First-principles data

With GW (G₀W₀@PBE), we obtain for GaAlAs2 (P3m1) a calculated bandgap of 1.55 eV.